Simulation summary

r2SCAN ΔSCF on r2SCAN+rVV10 geometries gives a C atom (in C4H10Al; bonded to 3 H and C; one of 2 alike) of reacted AlEt3 (split into C4H10AlF (with F from the slab, on F) and C2H5 (on Si)) on Si(100)-(2×1) with the dangling bond of every dimer atom saturated by one F (adsorbate coverage of 0.85 per nm²) (remark: not checked against measurements; other products may be lower) a C 1s CLS (zero at C attached to 3 H and C in gas-phase AlEt3) of -0.27 eV, a C 1s initial-state shift with respect to C bound to 3 H and C in the gas-phase AlEt3 molecule of 0.88 eV and a final-state component of the C 1s core-level shift (CLS) vs. C bonded to 3 H and C in gas-phase triethylaluminum of -1.15 eV.
PBEsol ΔSCF on r2SCAN+rVV10 geometries predicts that a C atom (in a molecule with no bond to the surface; bonded to 2 H and 2 C; one of 2 alike) of intact adsorbed BuNH2 on α-cristobalite SiO2(101) with OSiMe3 and OH coverages of 2.4 and 2.4 nm⁻² (adsorbate coverage of 0.61 per nm²) (remark: not checked against measurements; one of several forms of this termination) has a core-level C 1s binding-energy shift (relative to C bonded to 2 H and 2 C in gaseous BuNH2, a mean over 2 such atoms) of -0.86 eV.
r2SCAN ΔSCF on r2SCAN+rVV10 geometries gives a C atom (bonded to H, 2 C and Hf; one of 5 alike) of intact adsorbed HfCp(NMe2)3 on pristine GaAs (110) facet (adsorbate coverage of 0.74 per nm²) (remark: not checked against measurements) a C 1s core-level shift (CLS) referenced to the C atom with H, 2 C and Hf neighbors in an isolated HfCp(NMe2)3 molecule of -0.02 eV, an initial-state part of the C 1s shift (relative to C bonded to H, 2 C and Hf in gaseous HfCp(NMe2)3) of 1.19 eV and a C 1s final-state (relaxation) shift relative to C bonded to H, 2 C and Hf in gas-phase CpHf(NMe2)3 of -1.21 eV.
PBEsol ΔSCF on r2SCAN+rVV10 geometries gives a C atom (bonded to 2 C and 2 Co) of intact adsorbed dicobalt hexacarbonyl tert-butylacetylene on (2×2)-O_fcc/Ir(111) at θ_O = 0.25 (adsorbate coverage of 0.98 per nm²) (remark: not checked against measurements; at best metastable, as a reacted form is lower) a core-level C 1s binding-energy shift (relative to C bonded to 2 C and 2 Co in gaseous CCTBA, after adding the adsorbate-free surface's work function) of -0.90 eV.